Calculated properties

## Ti8C5 [R-3m, #166], boron-for-carbon substitution (BC) (site 2 of 3), 1 out of 10
r2SCAN meta-GGA results
substitutional energy: 1.3 eV

## Al2InMgSi2 [Pmn21, #31], germanium-for-silicon substitution (GeSi) (next to 4 Al, 2 In and 3 Mg), 1 out of 8
DFT-LDA results
substitutional energy: -0.2 eV

## kesterite-type ZnCu2SiSe4, gallium-for-zinc substitution (GaZn), 1 out of 4
r2SCAN meta-GGA results
substitutional energy: 1.6 eV

## 3R-WS2 [R3m, #160], arsenic-for-sulfur substitution (AsS) (site 1 of 2), 1 out of 24
r²SCAN+D3(BJ) results
substitutional energy: 2.1 eV

## Al3AuLa [I4mm, #107], indium-for-aluminum substitution (InAl) (4-fold site), 1 out of 15
DFT (PBEsol) results
substitutional energy: 0.4 eV

## Ga2CdGeN4 [I-4, #82], mercury-for-cadmium substitution (HgCd), +1.5% (001) epitaxial strain, dopant fraction 1/4
DFT (PBEsol) results
substitutional energy: 1.2 eV

## Mo2SSeTe2 [P3m1, #156], tantalum-for-molybdenum substitution (TaMo) (next to 3 S and 3 Te), 1 out of 8
MACE-MPA-0 (machine-learned potential) results
remark: doubtful: it includes the strain energy of another functional's geometry
substitutional energy: -0.2 eV

## HfPtSe4 [P-3m1], Br substituting for Se (next to 3 Pt), 1 in 16
r²SCAN+rVV10 results
remark: doubtful: it includes the strain energy of another functional's geometry
substitutional energy: 0.6 eV

## Al3B5N8 [Cm, #8], carbon-for-nitrogen substitution (CN) (site 4 of 6), 1 out of 16
MACE-MPA-0+D3(BJ) (machine-learned potential) results
substitutional energy: 3.5 eV

## TaScB4 [Pmmm, #47], niobium-for-scandium substitution (NbSc), 1 out of 4
DFT (PBE) results
remark: doubtful: it includes the strain energy of another functional's geometry
substitutional energy: 0.8 eV

## AlGa2InO6 [R3, #146], cadmium-for-aluminum substitution (CdAl), 1 out of 4
DFT (PBEsol) results
substitutional energy: 7.2 eV

## β-Si3N4, sulfur-for-nitrogen substitution (SN) (site 1 of 2), 1 out of 16
AM05 results
remark: doubtful: it includes the strain energy of another functional's geometry
substitutional energy: 5.5 eV

## MgAl2S4 [Pnma], Hg substituting for Al (4-fold site), 1 in 8
DFT (PBE) results
remark: doubtful: it includes the strain energy of another functional's geometry
substitutional energy: 3.8 eV

## YLaS3 [P3m1, #156], calcium-for-yttrium substitution (CaY), 1 out of 6
DFT (PBE) results
substitutional energy: 2.0 eV

## GaIn4As5 [R3m, #160], tellurium-for-arsenic substitution (TeAs) (site 3 of 5), 1 out of 20
PET-OMat-S (machine-learned potential) results
substitutional energy: -0.2 eV

## AlGa5Sb6 [P3m1, #156], lead-for-gallium substitution (PbGa) (site 4 of 5), 1 out of 15
SCAN results
remark: doubtful: it includes the strain energy of another functional's geometry
substitutional energy: 0.9 eV

## MoTaS4 [P-6m2, #187], phosphorus-for-sulfur substitution (PS) (next to 3 Mo), 1 out of 16
DFT-LDA results
remark: doubtful: it includes the strain energy of another functional's geometry
substitutional energy: 1.9 eV

## InSc4N5 [I4/m, #87], manganese-for-scandium substitution (MnSc), 1 out of 12
WC results
remark: doubtful: it includes the strain energy of another functional's geometry
substitutional energy: 4.3 eV

## Ag3CuCl4 [P-43m, #215], zinc-for-copper substitution (ZnCu), 1 out of 4
PET-OMat-S+D3(BJ) (machine-learned potential) results
substitutional energy: -0.5 eV

## Heusler AlMn2V [Fm-3m, #225], tin-for-aluminum substitution (Sn_Al), 1 out of 8
DFT (PBEsol) results
remark: doubtful
substitutional energy: 1.1 eV

## AlBN2 [Cm, #8], carbon-for-nitrogen substitution (CN) (site 5 of 6), 1 out of 18
MACE-MPA-0 (machine-learned potential) results
remark: doubtful: it includes the strain energy of another functional's geometry
substitutional energy: 3.4 eV

## AlB2-type MnB2, carbon-for-boron substitution (CB), 1 out of 16
DFT (PBE) results
substitutional energy: 1.8 eV

## Cd2SSe [P3m1], As substituting for Se (site 1 of 3), 1 in 9
DFT (PBEsol) results
substitutional energy: 2.0 eV

## Zr3Hf2S10, chlorine-for-sulfur substitution (ClS) (site 2 of 5) in a sheet, 1 out of 20
r2SCAN meta-GGA results
substitutional energy: -0.2 eV